Simulation summary

[r2SCAN+rVV10 with HSE06 band edges] BaMg₂P₂ in P3̄m1, carbon replacing phosphorus, growth conditions most conducive to defect formation: E_form (E_F at midgap) = 2.39 eV
[r2SCAN with HSE06 band edges] ordered Ga₀.₇₅Al₀.₂₅P in I4̄2m, aluminum-on-gallium antisite defect, 2a (0, 0, 0), allowed μ_i giving the lowest defect ΔH_f: E_form (E_F at midgap) = -0.01 eV
[r2SCAN with HSE06 band edges] ilmenite-type zinc metastannate in R3̄, cerium replacing zinc, growth conditions most conducive to defect formation (remark: further charges may be stable): E_form (E_F at midgap) = -1.34 eV
[r2SCAN with HSE06 band edges] ordered Sr₀.₅Ca₀.₅O in I4₁/amd, oxygen self-interstitial, growth conditions most conducive to defect formation: E_form (E_F at midgap) = 1.68 eV
[r2SCAN with HSE06 band edges] tin tetraborate in Pmn2₁, beryllium replacing boron, Wyckoff site 4b, x = 0.25, y = 0.82, z = 0.91, growth conditions minimizing the defect formation energy (remark: further charges may be stable): E_form (E_F at midgap) = -0.16 eV
[r2SCAN with HSE06 band edges] cerussite (lead carbonate) in Pnma, chlorine replacing oxygen, Wyckoff position 4c at (0.1, 0.25, 0.59), growth conditions giving the defect its lowest formation energy: E_form (E_F at midgap) = 1.88 eV
[r2SCAN with HSE06 band edges] rutile titanium dioxide, sodium replacing titanium, growth conditions most conducive to defect formation (remark: further charges may be stable): E_form (E_F at midgap) = 1.92 eV
[r2SCAN with HSE06 band edges] AgGaSiS₄ in I4̄, fluorine replacing sulfur, growth conditions most conducive to defect formation: E_form (E_F at midgap) = 1.49 eV